{"formula": "CsAuSn2 (110)", "sg": "Fd-3m", "xc": "DFT (r2SCAN)", "surface energy [J/m2]": 0.34}
{"formula": "Zn4SnGe4As6Te", "sg": "F-43m", "case": "(100) surface", "xc": "DFT (r2SCAN)", "surface energy [J/m2]": 0.74}
{"formula": "Ti6CrFe5N2 (101)", "sg": "Imma", "xc": "DFT (r2SCAN)", "surface energy [J/m2]": 2.33}
{"formula": "Ni2Pd3 (01-15)", "sg": "R-3m", "xc": "DFT (r2SCAN)", "surface energy [J/m2]": 1.58}
{"formula": "CuAl2PN4 (011)", "sg": "Pnma", "xc": "DFT (r2SCAN)", "surface energy [J/m2]": 1.89}
{"formula": "Ru2P", "sg": "Fm-3m", "case": "(111) surface", "xc": "DFT (r2SCAN)", "surface energy [J/m2]": 1.89}
{"formula": "Pt3Ge2 (201)", "sg": "Pnma", "xc": "DFT (r2SCAN)", "surface energy [J/m2]": 0.87}
{"formula": "Mg2NbN3 (011)", "sg": "Cmcm", "xc": "DFT (r2SCAN)", "surface energy [J/m2]": 1.50}
{"formula": "double hexagonal close-packed FeH (10-10)", "xc": "DFT (r2SCAN)", "surface energy [J/m2]": 1.54}
{"formula": "TiNiSi (10-10)", "sg": "P-62m", "xc": "DFT (r2SCAN)", "surface energy [J/m2]": 2.51}
{"formula": "Hg3Cd4Te6I2 (010)", "sg": "Cm", "xc": "r2SCAN+rVV10", "surface energy [J/m2]": 0.26}
{"formula": "Ir4GaAl2 (107)", "sg": "I4/mmm", "xc": "DFT (r2SCAN)", "surface energy [J/m2]": 1.87}
{"formula": "Mo3Mn (100)", "sg": "P4/mmm", "xc": "DFT (r2SCAN)", "surface energy [J/m2]": 2.86}
{"formula": "NaFeGa4O8 (001)", "sg": "P2/m", "xc": "r2SCAN+U", "surface energy [J/m2]": 1.04}
{"formula": "MnV5N3", "sg": "Cm", "case": "(20-1) surface", "xc": "DFT (r2SCAN)", "surface energy [J/m2]": 2.15}
{"formula": "Mn2Ir (021)", "sg": "Cmcm", "xc": "DFT (r2SCAN)", "surface energy [J/m2]": 2.05}
{"formula": "FeNi3 (112)", "sg": "I4/mmm", "xc": "DFT (r2SCAN)", "surface energy [J/m2]": 2.20}
{"formula": "Tb4CoCd", "sg": "F-43m", "case": "(111) surface, no spin", "xc": "DFT (r2SCAN)", "surface energy [J/m2]": 1.08}
{"formula": "Fe2TaAl (10-11)", "sg": "P3m1", "xc": "DFT (r2SCAN)", "surface energy [J/m2]": 2.56}
{"formula": "LiGaS2 (100)", "sg": "Pna21", "xc": "DFT (r2SCAN)", "surface energy [J/m2]": 0.56}
{"formula": "PbSn2", "sg": "C2/m", "case": "(011) surface", "xc": "DFT (r2SCAN)", "surface energy [J/m2]": 0.51}
{"formula": "Mg3MoN4 (121)", "sg": "P-1", "xc": "DFT (r2SCAN)", "surface energy [J/m2]": 1.05}
{"formula": "Cs2Ag2PaTe4", "sg": "C222", "case": "(001) surface", "xc": "r2SCAN+rVV10", "surface energy [J/m2]": 0.38}
{"formula": "K4NbB3N6 (321)", "sg": "Im-3m", "xc": "DFT (r2SCAN)", "remark": "perhaps lowered by a distortion", "surface energy [J/m2]": 0.18}
{"formula": "ScCuSi", "sg": "P-62m", "case": "(11-20) surface", "xc": "DFT (r2SCAN)", "surface energy [J/m2]": 1.86}
{"formula": "ScIr6Sn (331)", "sg": "Fm-3m", "xc": "DFT (r2SCAN)", "surface energy [J/m2]": 2.16}
{"formula": "K2NiF4-type Ca2SiO4 (110)", "xc": "DFT (r2SCAN)", "surface energy [J/m2]": 1.20}
{"formula": "Ti2Co3RhSn2 (110)", "sg": "Pn-3m", "xc": "DFT (r2SCAN)", "surface energy [J/m2]": 1.84}
{"formula": "Mn2NbSb (112)", "sg": "I4/mmm", "xc": "DFT (r2SCAN)", "surface energy [J/m2]": 0.96}
{"formula": "Cr3Mn2", "sg": "I4/mmm", "case": "(105) surface", "xc": "r2SCAN+rVV10", "surface energy [J/m2]": 2.08}
{"formula": "Nb4SiC2 (130)", "sg": "Cmcm", "xc": "DFT (r2SCAN)", "surface energy [J/m2]": 1.94}
{"formula": "NiPd3Si4", "sg": "P21/m", "case": "(011) surface, no spin", "xc": "DFT (r2SCAN)", "surface energy [J/m2]": 1.44}